Formula & Symmetry & System & Method & Remark & Result \\
\hline
ordered MnGa$_{0.5}$Al$_{0.5}$(110) & No. 47 & 8.7 Å thick film & PW91 & - & total magnetic moment per atom 1.39 Bohr magnetons per atom \\
Cd$_{3}$SSe$_{2}$(001) & No. 71 & 11.8 Å thick film & r2SCAN meta-GGA & - & average nearest-neighbour interatomic distance 2.686 Å; distance between the top and bottom atomic planes of the slab 10.14 Å; shortest interatomic distance 2.577 Å \\
MoSiC2 & P-4m2 & Sb substituting for Mo, 1 in 8 & r2SCAN meta-GGA & - & density of states N(E) averaged over approximately E$_{F}$ ± 0.4 eV 0.573 states/eV per atom \\
La$_{2}$YH$_{6}$F$_{3}$ & No. 166 & - & r2SCAN meta-GGA & - & formation energy from the elements -1.82 eV atom⁻¹ \\
RhCo & No. 187 & - & GGA-PBE & - & lattice constant a 2.658 Å; lattice constant c 4.203 Å \\
Mg2Zn3Cd3O8 & Pm & - & RPBE & - & direction-averaged hole mass m$_{h}$ (harmonic mean) 0.515 m0 \\
As$_{2}$Te$_{3}$ & No. 12 & nanosheet, 3 ML & PBEsol+D3 & - & average electron effective mass 0.07 m0 \\
CoNiCu2 & Cm & Ir substituting for Co (next to 2 Co, 5 Cu and 5 Ni), 1 in 6 & DFT-LDA & - & density of states N(E) averaged over approximately E$_{F}$ ± 0.4 eV 1.052 states/eV per atom; near-E$_{F}$ spin polarization -53.02 %; max. atomic spin moment m$_{s}$ 1.654 μB \\
CdHg$_{2}$ZnS$_{4}$ & No. 8 & - & MACE-MPA-0 (machine-learned potential) & - & lowest ω$_{opt}$(Γ) (< 0 if imaginary) 25.20 cm-1 \\
ordered Ga$_{0.75}$Al$_{0.25}$P & No. 25 & neutral Al-on-P antisite defect ($\mathrm{Al_{P}}$) (next to 4 Ga), 32 atoms per supercell & GGA-PBEsol & doubtful: the moment doesn't fit the electron count, so bands are partly filled on this k-mesh & net spin magnetic moment per cell 0.888 μB; max. atomic spin moment m$_{s}$ 0.067 μB \\
NbWCSi & No. 25 & N replacing C ($\mathrm{N_{C}}$), with 25% nitrogen & GGA-PBE & - & density of states N(E) averaged over approximately E$_{F}$ ± 0.4 eV 0.416 states/eV per atom \\
ordered Ga$_{0.5}$Al$_{0.5}$N(010) & No. 8 & 4.8 Å thick film & revPBE+D3 & - & conduction band minimum below the vacuum level 3.61 eV \\